Computed values

crystal; space group; case; theory; remark; result
tetragonal Cr-Ti compound Cr3Ti4; I4/mmm, No. 139; -; optPBE-vdW; -; calculated band gap 0.0 eV
rhombohedral Ti-Co-Rh compound Ti3Co4Rh; R-3m, No. 166; -; GGA-PBEsol; -; volume 12 Å³ per atom
monoclinic rubidium lithium silver selenide RbLiAg2Se2; C2/m, No. 12; -; GW (G0W0@r²SCAN); -; calculated band gap 3.5 eV
tetragonal CuHfSiAs; P4/nmm, No. 129; -; HSE; doubtful: it includes the strain energy of another functional's geometry; energy of formation -0.7 eV per atom
tetragonal Fe-Pt-Ni compound FePt2Ni; I4/mmm, No. 139; -; PET-OMat-S (machine-learned potential); without LO-TO splitting; top optical phonon 246 cm⁻¹
orthorhombic barium nickel bismuth oxide Ba4NiBiO8; Cmmm, No. 65; -; BLYP; -; density of states within about 0.4 eV of the Fermi level 0.241 states/eV per atom
monoclinic yttrium tantalum oxide YTaO4; P2_1, No. 4; -; GGA-PBEsol; -; static permittivity 23
AlNi7; P2/m; -; GGA-PBEsol; -; "density of states within about 0.2 eV of the Fermi level 1.476 states/eV per atom; spin polarisation near the Fermi level -60.92 %; largest spin moment on one atom 0.535 μB"
monoclinic lithium chromium iron oxide Li4CrFe3O8; P2/m, No. 10; -; r²SCAN; -; net moment 1.1 μB per atom
orthorhombic titanium manganese boride TiMn2B4; Immm, No. 71; -; r²SCAN; -; volume 9 Å³ per atom
orthorhombic strontium tin telluride SrSn2Te3; Immm, No. 71; -; PET-OMat-S (machine-learned potential); -; volume 35 Å³ per atom
CrPd2Zn6; C2/m; -; GGA-PBEsol; -; mean distance from the Zn site to its 12 nearest neighbours 2.705 Å
trigonal ordered Sr0.25Ba0.75Au; P3m1, No. 156; -; LAK; doubtful: it includes the strain energy of another functional's geometry; energy of formation -0.7 eV per atom
hexagonal scandium telluride Sc2Te; P6_3mc, No. 186; -; r²SCAN; -; energy of formation -0.7 eV per atom
orthorhombic cadmium iron oxide CdFe2O4; Imma, No. 74; fixed MgFe2O4 cell; SevenNet-l3i5 (machine-learned potential); -; bulk modulus 206 GPa
tetragonal lithium cadmium tin sulfide Li2CdSnS4; I-42m, No. 121; -; PBEsol+D3(BJ); -; mean electron mass 0.24 electron masses